Computed values

When As on S's site in free-standing monolayer 1T-HfS2 is calculated with HSE06 (remark: not checked against measurements), the formation energy of the neutral defect relative to solid As and α-S is 3.21 eV.
We ran r2SCAN+rVV10 on the removal of one surface atom as SiCl(g) on partially Cl-substituted Si(110):H (one H per top Si atom, 0.8 H nm⁻² exchanged for Cl) (1.25 nm² cell) (remark: not checked against measurements; an upper bound) and found that its ΔE_removal at the most favorable site found, with any ligands drawn from the surface is 5.72 eV.
We ran r2SCAN on ZrTi2O (zirconium titanium oxide) in Cmmm (axes c < a < b) and found that its cell length a is 4.667 Å, its b-axis lattice constant is 8.395 Å and its c-axis lattice parameter is 3.023 Å.
We ran PBEsol on rescaled r2SCAN geometries on F trapped at a vacancy of Mo in intermetallic Mo3Al in Pm-3n (F next to 1 Al and 2 Mo, including the vacancy's formation, F taken from F2 gas, removed Mo referred to the pure element) (remark: not checked against measurements) and found that its solution energy E_sol excluding zero-point energy is 1.48 eV and its energy of solution corrected for zero-point vibrations using r2SCAN frequencies is 1.50 eV.